Calculated properties

Crystal  System  Functional  Remark  Result
hydroxylated monoclinic ZrO2(-111), with 4.5 bridging OH per nm²  dichlorobis(cyclopentadienyl)hafnium adsorbed, 1.33 nm² cell  transition-state theory on ωB97M-V//r²SCAN+rVV10  not checked against measurements; includes a rearrangement of the surface  Arrhenius desorption activation energy of the intact molecule at 250 °C 1.66 eV; log10 of the rate coefficient for molecular desorption in s⁻¹ at 150 °C -1.6; log10 of the rate coefficient for molecular desorption in s⁻¹ at 250 °C 2.2; log10 of the rate coefficient for molecular desorption in s⁻¹ at 350 °C 4.8; log10 of the rate coefficient for molecular desorption in s⁻¹ at 450 °C 6.6
O dangling bond (backed by one Al) near the interface of amorphous Al2O3 on monolayer WSe2  1.0 Å from interface 2 on the amorphous Al2O3 side  HISS  one site in one model; one charge is only metastable; a nearby site is lower; a lower state of another sort isn't counted; the defect moves or rebonds away from this site; not converged with the cell's size; the same calculation in HSE06 missed its lab check  trap energy above the valence band of 1L WSe2, +1/-1 transition -0.17 eV